First-principles data

We ran r²SCAN on CuZr$_{2}$Ge$_{2}$ (C2/m) and found that its modulus of rigidity is 81 GPa and its tensile modulus is 203 GPa. We ran r²SCAN on Ta3Au2N (P4132) and found that its formation enthalpy is -0.54 eV per atom.